First-principles data

With DFT-LDA, we obtain for the neutral O interstitial in ScZr2ZnN in P4/mmm (30-atom cell) a density of states within about 0.4 eV of the Fermi level of 0.547 states/eV per atom.
Calculations on Sn replacing In (next to 4 As) in In4AlN2As3 in Cm (1 in 12) with r²SCAN yield a density of states within about 0.4 eV of the Fermi level of 0.095 states/eV per atom.
With GGA-PBEsol, we obtain for Ti replacing Sc in Sc3RuGa3Ge2 in P31m (1 in 9) a density of states within about 0.4 eV of the Fermi level of 0.336 states/eV per atom.
Calculations on Fe7PdB4 in Amm2 (far pair) with GGA-PBEsol yield a density of states within about 0.4 eV of the Fermi level of 0.767 states/eV per atom, a spin polarisation near the Fermi level of -16.87 %, a net spin moment of the cell of 25.26 μB, a largest spin moment on one atom of 2.023 μB and an interaction energy of the pair (negative for attraction) of -0.110 eV.
Calculations on Ag3Hg in Pm-3m with WC yield a density of states within about 0.4 eV of the Fermi level of 0.272 states/eV per atom.
With rev-vdW-DF2, we obtain for Na replacing Sr in Sr2Rh3Sn in R-3m (1 in 8) a density of states within about 0.4 eV of the Fermi level of 0.779 states/eV per atom.
With GGA-PBEsol, we obtain for WC-type MoC a density of states within about 0.4 eV of the Fermi level of 0.229 states/eV per atom.
Calculations on Fe15Si in Pm-3m with r²SCAN+rVV10 yield a density of states within about 0.4 eV of the Fermi level of 0.602 states/eV per atom, a spin polarisation near the Fermi level of -44.20 % and a largest spin moment on one atom of 2.818 μB.
Calculations on Pt4Ag5 in I4/mmm with r²SCAN+SOC yield a density of states within about 0.4 eV of the Fermi level of 0.602 states/eV per atom.
Calculations on Pb replacing W in D019 WCo3 (1 in 6) with AM05 yield a density of states within about 0.4 eV of the Fermi level of 1.078 states/eV per atom, a spin polarisation near the Fermi level of -6.51 %, a net spin moment of the cell of 3.191 μB and a largest spin moment on one atom of 0.260 μB.
Calculations on a neutral missing Pd atom in La5PdCu2 in Fmmm (32-atom cell) with HSE yield a density of states within about 0.4 eV of the Fermi level of 0.986 states/eV per atom.
Calculations on the neutral N interstitial in VNi2Ga in P63/mmc (32-atom cell) with r²SCAN yield a density of states within about 0.4 eV of the Fermi level of 0.673 states/eV per atom.